DFT (r2SCAN) predicts that tetragonal TlAuF4 (I4/mcm) has a ρ of 7.16 g/cc, a formation energy ΔEcp relative to the most competing phases of 41 meV per atom and an atomisation energy per atom of 3.06 eV atom⁻¹.

DFT (r2SCAN) gives hexagonal YIr3Si2 (P6/mmm) a ρ of 12.40 g/cc, a formation energy ΔEcp relative to the most competing phases of 68 meV per atom, an atomisation energy per atom of 6.81 eV atom⁻¹ and an electronic density of states at the Fermi level N(EF) of 0.30 per eV per atom.

DFT-PBE predicts that CaAgP (P-62m) has a ρ of 4.92 g/cc, a formation energy ΔEcp relative to the most competing phases of -37 meV per atom, an atomisation energy per atom of 3.42 eV atom⁻¹ and an electronic density of states at the Fermi level N(EF) of 0.00 per eV per atom.

r2SCAN+rVV10 predicts that Na2ZnSiS4 (Pc) has a ρ of 2.59 g/cc, a formation energy ΔEcp relative to the most competing phases of 29 meV per atom and an atomisation energy per atom of 3.74 eV atom⁻¹.

Experiment gives FeBO3 (trigonal, R-3c) a density of 4.28 g/cm³ (298 K, X-ray density). DFT (r2SCAN) predicts that trigonal FeBO3 (P-31c) has a ρ of 4.23 g/cc, a formation energy ΔEcp relative to the most competing phases of 29 meV per atom and an atomisation energy per atom of 5.96 eV atom⁻¹.

DFT (r2SCAN) predicts that tetragonal Mn4Fe3ZnC2 (P4/mmm) has a ρ of 6.67 g/cc, a formation energy ΔEcp relative to the most competing phases of 101 meV per atom, an atomisation energy per atom of 4.33 eV atom⁻¹ and an electronic density of states at the Fermi level N(EF) of 0.44 per eV per atom.

DFT (r2SCAN) gives triclinic K2Li2PbO4 (P-1) a ρ of 4.30 g/cc, a formation energy ΔEcp relative to the most competing phases of 35 meV per atom and an atomisation energy per atom of 3.67 eV atom⁻¹.

r2SCAN+U gives Ba3CrSn2O9 (C2/m) a ρ of 6.98 g/cc and a formation energy ΔEcp relative to the most competing phases of 55 meV per atom.